When Heusler LuCu2In [Fm-3m] is calculated with r2SCAN meta-GGA, the average net Bader charge per Lu atom is 1.53 e, the average net Bader charge per Cu atom is -0.66 e and the average net Bader charge per In atom is -0.20 e.
We ran r2SCAN+U on CsCdNpI₆ [C2, #5] and found that its average net Bader charge per Cs atom is 0.86 e, its average net Bader charge per Cd atom is 0.94 e, its average net Bader charge per Np atom is 1.87 e and its average net Bader charge per I atom is -0.61 e.
When half-Heusler HoAuPb is calculated with r2SCAN meta-GGA, the average net Bader charge per Ho atom is 1.68 e, the average net Bader charge per Au atom is -1.40 e and the average net Bader charge per Pb atom is -0.28 e.
When CaRhGa5 [P4/mmm] is calculated with r2SCAN meta-GGA, the average net Bader charge per Ca atom is 1.25 e, the average net Bader charge per Rh atom is -1.07 e and the average net Bader charge per Ga atom is -0.04 e.
When La₂Ir₃AgAs₄ [P-4m2, #115] is calculated with r2SCAN meta-GGA, the average net Bader charge per La atom is 1.63 e, the average net Bader charge per Ir atom is -0.78 e, the average net Bader charge per Ag atom is -0.02 e and the average net Bader charge per As atom is -0.22 e.
When CoPd [R-3m, #166] is calculated with r2SCAN meta-GGA, the average net Bader charge per Co atom is 0.30 e and the average net Bader charge per Pd atom is -0.30 e.
We ran r2SCAN meta-GGA on Pu₃Pb [Pm-3m, #221] and found that its average net Bader charge per Pu atom is 0.50 e and its average net Bader charge per Pb atom is -1.51 e.
We ran r2SCAN meta-GGA on Sc₂Pd₂Al₃ [C2/m, #12] and found that its average net Bader charge per Sc atom is 1.56 e, its average net Bader charge per Pd atom is -2.85 e and its average net Bader charge per Al atom is 0.86 e.
We ran r2SCAN+rVV10 on Rb₂OsBr₅Cl [I4mm, #107] and found that its average net Bader charge per Rb atom is 0.86 e, its average net Bader charge per Os atom is 1.21 e, its average net Bader charge per Br atom is -0.48 e and its average net Bader charge per Cl atom is -0.52 e.
We ran r2SCAN meta-GGA on Ba₂Ca₆Pt [Fm-3m, #225] and found that its average net Bader charge per Ba atom is 0.63 e, its average net Bader charge per Ca atom is 0.37 e and its average net Bader charge per Pt atom is -3.48 e.
When orthorhombic Ruddlesden–Popper La₄Ni₃O₁₀ [Cmce, #64] is calculated with r2SCAN+U, the average net Bader charge per La atom is 2.13 e, the average net Bader charge per Ni atom is 1.39 e and the average net Bader charge per O atom is -1.27 e.
We ran r2SCAN+rVV10 on (H3O)SO3F [Pnma] and found that its average net Bader charge per H atom is 0.69 e, its average net Bader charge per S atom is 4.08 e, its average net Bader charge per O atom is -1.36 e and its average net Bader charge per F atom is -0.73 e.
When RbMgZnF6 [Imma] is calculated with r2SCAN meta-GGA, the average net Bader charge per Rb atom is 0.94 e, the average net Bader charge per Mg atom is 1.79 e, the average net Bader charge per Zn atom is 1.73 e and the average net Bader charge per F atom is -0.74 e.
When AgAl3(BO3)4 [R32] is calculated with r2SCAN meta-GGA, the average net Bader charge per Ag atom is 1.13 e, the average net Bader charge per Al atom is 2.61 e, the average net Bader charge per B atom is 2.44 e and the average net Bader charge per O atom is -1.56 e.
We ran r2SCAN meta-GGA on Ag₂HgO₂ [P4₃2₁2, #96] and found that its average net Bader charge per Ag atom is 0.51 e, its average net Bader charge per Hg atom is 0.94 e and its average net Bader charge per O atom is -0.98 e.
When Cu₂FeCl₆ [Ima2, #46] is calculated with r2SCAN+U+rVV10, the average net Bader charge per Cu atom is 0.82 e, the average net Bader charge per Fe atom is 1.62 e and the average net Bader charge per Cl atom is -0.54 e.
When K2MnSb2Se6 [C2/m] is calculated with r2SCAN+rVV10, the average net Bader charge per K atom is 0.80 e, the average net Bader charge per Mn atom is 1.21 e, the average net Bader charge per Sb atom is 1.10 e and the average net Bader charge per Se atom is -0.84 e.
We ran r2SCAN meta-GGA on Ca₃Ni₂Si₄ [C2/m, #12] and found that its average net Bader charge per Ca atom is 1.36 e, its average net Bader charge per Ni atom is -0.97 e and its average net Bader charge per Si atom is -0.53 e.
We ran r2SCAN+rVV10 on MnSb₄SeS₆ [C2/m, #12] and found that its average net Bader charge per Mn atom is 1.28 e, its average net Bader charge per Sb atom is 1.25 e, its average net Bader charge per Se atom is -0.78 e and its average net Bader charge per S atom is -0.92 e.
When Ni₃GeSe₅ [P2/m, #10] is calculated with r2SCAN meta-GGA, the average net Bader charge per Ni atom is 0.41 e, the average net Bader charge per Ge atom is 0.41 e and the average net Bader charge per Se atom is -0.33 e.
When CaPd₂InGa [P4/nmm, #129] is calculated with r2SCAN meta-GGA, the average net Bader charge per Ca atom is 1.46 e, the average net Bader charge per Pd atom is -0.95 e, the average net Bader charge per In atom is 0.22 e and the average net Bader charge per Ga atom is 0.21 e.
When Ni₃Zn₂B [C2/m, #12] is calculated with r2SCAN meta-GGA, the average net Bader charge per Ni atom is -0.11 e, the average net Bader charge per Zn atom is 0.25 e and the average net Bader charge per B atom is -0.18 e.
When Cs₂K(CO₃)₂ [C2/m, #12] is calculated with r2SCAN meta-GGA, the average net Bader charge per Cs atom is 0.89 e, the average net Bader charge per K atom is 0.89 e, the average net Bader charge per C atom is 2.38 e and the average net Bader charge per O atom is -1.24 e.
We ran r2SCAN meta-GGA on Rb₂Ni₃Se₄ [Fddd, #70] and found that its average net Bader charge per Rb atom is 0.81 e, its average net Bader charge per Ni atom is 0.33 e and its average net Bader charge per Se atom is -0.65 e.